Simulation summary

Calculations on ordered Cd0.5Zn0.5S0.75Se0.25 in Cmm2, orthorhombic with DFT-r2SCAN yield an average volume per atom of 23.1 Å³ per atom.

With DFT-HSE06, we obtain for Li3Lu2ScTe6 in P-31m, trigonal a calculated bandgap of 1.51 eV.